Simulation summary

formula & symmetry & experiment & functional & remark & result \\
\hline
BaSrZr2O6 & Pmm2 & - & DFT-PBEsol & - & relative permittivity εr (electronic contribution, averaged over directions) 4.772; isotropically averaged refractive index n(λ → ∞) 2.184 \\
KBr & #221 & KBr (Fm-3m): electronic permittivity = 2.34, refractive index = 1.5 (infrared window material) & DFT-PBE & - & relative permittivity εr (electronic contribution, averaged over directions) 2.818; isotropically averaged refractive index n(λ → ∞) 1.679; birefringence (ne − no) 0.000 \\
zircon-type CeSiO4 & - & - & DFT-PBE & - & relative permittivity εr (electronic contribution, averaged over directions) 6.026 \\
SnPbF4 & #123 & - & DFT-PBEsol & - & relative permittivity εr (electronic contribution, averaged over directions) 3.635; isotropically averaged refractive index n(λ → ∞) 1.907; birefringence (ne − no) -0.002 \\
ordered Si0.5Ge2.5N4 & #82 & - & DFT-PBEsol & - & relative permittivity εr (electronic contribution, averaged over directions) 5.534; isotropically averaged refractive index n(λ → ∞) 2.353; birefringence (ne − no) -0.003 \\
InBN2 & Cm & - & DFT-PBE & doubtful & relative permittivity εr (electronic contribution, averaged over directions) 8.016; isotropically averaged refractive index n(λ → ∞) 2.831 \\
Mg2CdZnO4 & P3m1 & - & DFT-PBE & doubtful & relative permittivity εr (electronic contribution, averaged over directions) 4.232; isotropically averaged refractive index n(λ → ∞) 2.057 \\
α-quartz SiO2 & #152 & electronic permittivity = 2.4 (α-quartz), refractive index = 1.553 (quartz, at 589.3 nm, 293 K), size of the birefringence = 0.009 (quartz, approximate value) & DFT-PBEsol & - & relative permittivity εr (electronic contribution, averaged over directions) 2.481; isotropically averaged refractive index n(λ → ∞) 1.575; birefringence (ne − no) 0.010 \\
tetragonal KHF2 & - & refractive index = 1.352 (at 589 nm, middle principal value) & DFT-PBEsol & - & relative permittivity εr (electronic contribution, averaged over directions) 1.939; isotropically averaged refractive index n(λ → ∞) 1.392; birefringence (ne − no) -0.024 \\
Al3As2P & #36 & - & DFT-PBE & - & relative permittivity εr (electronic contribution, averaged over directions) 9.043 \\
Hf2TiSi3C6 & P31m & - & DFT-PBE & doubtful & relative permittivity εr (electronic contribution, averaged over directions) 12.27; isotropically averaged refractive index n(λ → ∞) 3.502 \\
ordered Hf0.5Zr0.5O2 & #115 & - & DFT-PBEsol & - & relative permittivity εr (electronic contribution, averaged over directions) 5.366; isotropically averaged refractive index n(λ → ∞) 2.316; birefringence (ne − no) -0.115 \\
fluorite CdF2 & - & electronic permittivity = 2.4 (fluorite, 80 K), refractive index = 1.56 (C1 (fluorite), at 589 nm) & DFT-PBE & - & relative permittivity εr (electronic contribution, averaged over directions) 2.861; isotropically averaged refractive index n(λ → ∞) 1.692; birefringence (ne − no) 0.000 \\
NaLiCO3 & #12 & - & DFT-PBE & - & relative permittivity εr (electronic contribution, averaged over directions) 2.341; isotropically averaged refractive index n(λ → ∞) 1.530 \\
Cd2ZnS3 & #22 & - & DFT-PBEsol & doubtful & relative permittivity εr (electronic contribution, averaged over directions) 6.342; isotropically averaged refractive index n(λ → ∞) 2.518 \\
tetragonal SrZrO3 & I4/mcm & - & DFT-PBEsol & - & relative permittivity εr (electronic contribution, averaged over directions) 4.678; isotropically averaged refractive index n(λ → ∞) 2.163; birefringence (ne − no) 0.035 \\